DFT-r2SCAN gives a symmetric Σ7 (321)[-111] tilt grain boundary in RuAl (CsCl structure) decorated with S on Al sites (1.0 solute atoms per nm²) a min. S-Ru interatomic distance, d_min of 2.24 Å, a min. S-Al interatomic distance, d_min of 2.74 Å, a Q_Bader of solute S of -0.64 e and a grain boundary expansion relative to the clean boundary, measured along the boundary normal of -0.03 Å.
DFT-r2SCAN gives S guest atoms at the symmetric (10-11)[1-210] tilt boundary of hcp Ru (substituting for Ru, 7.6 solute atoms per nm²) (remark: the solute changed the boundary's structure) a min. S-Ru interatomic distance, d_min of 2.19 Å, a shortest S–S interatomic distance of 2.70 Å, a Q_Bader of solute S of -0.46 e and a grain boundary expansion relative to the clean boundary, measured along the boundary normal of -0.18 Å.